{"compound": "lanthanum chloride", "space_group": "P3̄, trigonal", "system": "Se_Cl, 1 in every 18 substituted", "method": "DFT (PBEsol)", "remark": "doubtful: it includes the strain energy of another functional's geometry", "energy of substitution [eV]": 3.03}
{"compound": "Ta₂ScYO₈", "space_group": "P2, monoclinic", "system": "P_O (next to 1 Ta), 1 in every 16 substituted", "method": "SevenNet-0 (machine-learned potential)", "energy of substitution [eV]": 6.71}
{"compound": "potassium tetrafluorogallate", "space_group": "I4̄m2, tetragonal", "system": "Zn_Ga, 1 in every 5 substituted", "method": "r²SCAN+D3(BJ)", "remark": "doubtful: it includes the strain energy of another functional's geometry", "energy of substitution [eV]": 4.19}
{"compound": "c-boron nitride", "system": "Si_N, 1 in every 27 substituted", "method": "r²SCAN+D4", "remark": "doubtful: it includes the strain energy of another functional's geometry", "energy of substitution [eV]": 12.26}
{"compound": "WMoS2Se2", "space_group": "P-6m2", "system": "As substituting for Se, 1 in 8", "method": "SevenNet-l3i5+D3(BJ) (machine-learned potential)", "energy of substitution [eV]": 0.86}
{"compound": "TiSSe", "system": "As substituting for S in a sheet, 1 in 12", "method": "DFT (PBE)", "remark": "doubtful: it includes the strain energy of another functional's geometry", "energy of substitution [eV]": 1.94}
{"compound": "Sn₂ZnMgO₆", "space_group": "R3, rhombohedral", "system": "Bi_Sn (site 2 of 2), 1 in every 8 substituted", "method": "DFT (PBEsol)", "energy of substitution [eV]": 2.80}
{"compound": "Al₉WTi₂", "space_group": "P4/mmm, tetragonal", "system": "Ge_Al (site 3 of 4), 1 in every 18 substituted", "method": "DFT (PBEsol)", "energy of substitution [eV]": 0.43}
{"compound": "Ta₄SeS", "space_group": "P4mm, tetragonal", "system": "Br_S, 1 in every 4 substituted", "method": "PET-OMAD-S (machine-learned potential)", "energy of substitution [eV]": 1.66}
{"compound": "GeSnO4", "space_group": "Cmmm", "system": "Al substituting for Ge, 1 in 4", "method": "DFT (PBE)", "remark": "doubtful: it includes the strain energy of another functional's geometry", "energy of substitution [eV]": -1.98}
{"compound": "GeCSi₆", "space_group": "R3, rhombohedral", "system": "Ga_Ge, 1 in every 4 substituted", "method": "PET-MAD-S 1.6 (machine-learned potential)", "energy of substitution [eV]": -0.04}
{"compound": "NbTi₄N₅", "space_group": "C2/m, monoclinic", "system": "O_N (next to 2 Nb and 4 Ti), 1 in every 15 substituted", "method": "DFT (PBEsol)", "energy of substitution [eV]": -1.42}
{"compound": "IrWO5", "space_group": "Amm2", "system": "Ta substituting for W, 1 in 4", "method": "optB86b-vdW", "remark": "doubtful: it includes the strain energy of another functional's geometry", "energy of substitution [eV]": -2.61}
{"compound": "Si₄GeC₃", "space_group": "P4̄3m, cubic", "system": "Sb_C, 1 in every 12 substituted", "method": "DFT (LDA)", "remark": "doubtful: it includes the strain energy of another functional's geometry", "energy of substitution [eV]": 1.13}
{"compound": "ZnMgO₂", "space_group": "I2₁2₁2₁, orthorhombic", "system": "Al_Zn, -1% biaxial strain in the (100) plane, 1/8 doping", "method": "DFT (PBEsol)", "remark": "doubtful", "energy of substitution [eV]": -2.42}
{"compound": "Cd₄Se₃Te", "space_group": "P3m1, trigonal", "system": "Al_Cd (site 2 of 4), 1 in every 16 substituted", "method": "DFT (r2SCAN)", "energy of substitution [eV]": 0.55}
{"compound": "CuTi₂", "space_group": "I4/mmm, tetragonal", "system": "Mo_Ti, 1 in every 18 substituted", "method": "optB88-vdW", "remark": "doubtful: it includes the strain energy of another functional's geometry", "energy of substitution [eV]": 0.89}
{"compound": "HfPN3", "space_group": "Amm2", "system": "As substituting for P, 1 in 6", "method": "WC", "remark": "doubtful: it includes the strain energy of another functional's geometry", "energy of substitution [eV]": 2.84}
{"compound": "GaLiNa₂As₂", "space_group": "Cmce, orthorhombic", "system": "Si_As (site 1 of 2), 1 in every 8 substituted", "method": "PET-OMat-S (machine-learned potential)", "energy of substitution [eV]": 1.86}
{"compound": "MoReS2Te2", "space_group": "Imm2", "system": "In substituting for Re, 1 in 4", "method": "DFT (r2SCAN)", "energy of substitution [eV]": 1.14}
{"compound": "calcium diazenide", "space_group": "I4/mmm, tetragonal", "system": "P_N, 1 in every 16 substituted", "method": "DFT (LDA)", "remark": "doubtful: it includes the strain energy of another functional's geometry", "energy of substitution [eV]": 1.46}
{"compound": "AuBe5-type Cu₅Lu", "system": "Zn_Cu (16-fold site), 1 in every 20 substituted", "method": "DFT (PBEsol)", "remark": "doubtful: it includes the strain energy of another functional's geometry", "energy of substitution [eV]": -0.34}
{"compound": "Ga₄TeSe₃", "space_group": "P3m1, trigonal", "system": "S_Se (site 2 of 3), 1 in every 12 substituted", "method": "MACE-MPA-0+D3(BJ) (machine-learned potential)", "energy of substitution [eV]": -0.16}
{"compound": "WTaS₃Se", "space_group": "P3m1, trigonal", "system": "Nb_Ta, 1 in every 4 substituted", "method": "MACE-MPA-0 (machine-learned potential)", "remark": "doubtful: it includes the strain energy of another functional's geometry", "energy of substitution [eV]": -0.06}
{"compound": "HfZr4C2N3", "space_group": "Cm", "system": "P substituting for C (next to 2 Hf and 4 Zr), 1 in 6", "method": "DFT (PBEsol)", "remark": "doubtful: it includes the strain energy of another functional's geometry", "energy of substitution [eV]": 1.18}
{"compound": "AlGa₂ScN₄", "space_group": "P4̄2m, tetragonal", "system": "Cd_Al, 1 in every 4 substituted", "method": "DFT (PBEsol)", "energy of substitution [eV]": 5.19}
{"compound": "TiHfC", "space_group": "Cmmm, orthorhombic", "system": "Ag_Ti, 1 in every 8 substituted", "method": "PET-OMat-S (machine-learned potential)", "energy of substitution [eV]": 2.83}
{"compound": "YScAlN3", "space_group": "P3m1", "system": "O substituting for N (next to 3 Al and 3 Sc), 1 in 12", "method": "vdW-DF-cx", "remark": "doubtful: it includes the strain energy of another functional's geometry", "energy of substitution [eV]": -2.53}
{"compound": "Ge₅Si₉", "space_group": "R3m, rhombohedral", "system": "As_Ge (site 4 of 5), 1 in every 15 substituted", "method": "PET-OMat-S (machine-learned potential)", "energy of substitution [eV]": 0.24}
{"compound": "Si₂CGe", "space_group": "P3m1, trigonal", "system": "As_C (site 2 of 2), 1 in every 8 substituted", "method": "PET-MAD-S 1.6 (machine-learned potential)", "energy of substitution [eV]": 0.16}
{"compound": "Ga₂In₂Se₃Te", "space_group": "P3m1, trigonal", "system": "S_Se (site 1 of 3), 1 in every 12 substituted", "method": "DFT (LDA)", "remark": "doubtful: it includes the strain energy of another functional's geometry", "energy of substitution [eV]": -0.29}
{"compound": "Ti₂BaAs₂O", "space_group": "P4/mmm, tetragonal", "system": "P_O, 1 in every 4 substituted", "method": "BLYP", "remark": "doubtful: it includes the strain energy of another functional's geometry", "energy of substitution [eV]": 5.25}